Calculated properties

Compound, Space group, Method, Result
MnRu3, Pmmn, r2SCAN meta-GGA, largest sphere-integrated spin magnetisation 3.21 μB
CaZnAsI, R-3m, r2SCAN+rVV10, E_f -1.17 eV/atom
Al2CrO5, "Cmcm, #63", r2SCAN+U, magnitude of the Cr quadrupole coupling constant 31.0 MHz; highest zero-field quadrupole resonance frequency of the Cr nuclei 17.8 MHz
La4AuGaO, Cmcm, r2SCAN meta-GGA, spectral reflectance R(λ) at 450 nm 52 %; spectral reflectance R(λ) at 550 nm 50 %; spectral reflectance R(λ) at 633 nm 54 %; spectral reflectance R(λ) at 650 nm 54 %